Simulation summary

Cs₃MoSe₃ (C2/m) / r²SCAN + spin-orbit coupling / valence-band spin splitting Δ_v 0.00 meV / coefficient α of the SOC-induced valence-band spin splitting 0.00 eV Å / spin-orbit-induced spin splitting in the conduction band 0.00 meV / conduction band spin splitting parameter α_c 0.00 eV Å
Hf2ZrNi4P4 (Pm) / r2SCAN / 5d orbital population per Hf atom (occupied states) 3.2 / DOS-weighted average of E − E_F over occupied Hf 5d states -3.59 eV / 4d orbital population per Zr atom (occupied states) 3.2 / DOS-weighted average of E − E_F over occupied Zr 4d states -3.41 eV / 3d orbital population per Ni atom (occupied states) 8.9 / DOS-weighted average of E − E_F over occupied Ni 3d states -2.56 eV
W₆Mo₂Cr (Fmmm) / r2SCAN / 5d orbital population per W atom (occupied states) 4.9 / DOS-weighted average of E − E_F over occupied W 5d states -3.17 eV / 4d orbital population per Mo atom (occupied states) 5.3 / DOS-weighted average of E − E_F over occupied Mo 4d states -3.19 eV / 3d orbital population per Cr atom (occupied states) 5.1 / DOS-weighted average of E − E_F over occupied Cr 3d states -2.26 eV
CoNi₅Pt₂ (I4/mmm) / r2SCAN / electric field gradient (EFG) V_zz at cobalt nuclei 3.17 ×10²¹ V/m² / EFG asymmetry (Co) 0.00 / magnitude of C_Q(Co) 32.2 MHz / highest-frequency Co NQR line 6.89 MHz